GGA-PBEsol run on MnV5B8 [#5], -1% biaxial strain parallel to (100) (remark: doubtful) finished: magnetization M = 0.02 Bohr magnetons per atom
GGA-PBEsol run on CoAg2Ni6Cu6 [Fmm2], at 6 GPa finished: magnetization M = 0.29 Bohr magnetons per atom
GGA-PBEsol run on NiGaF6 [#148], magnetic moments reversed on every other (10-10) plane finished: magnetization M = 0.00 Bohr magnetons per atom
rVV10 run on Sn2VMo2S10 [#164] finished: magnetization M = 0.07 Bohr magnetons per atom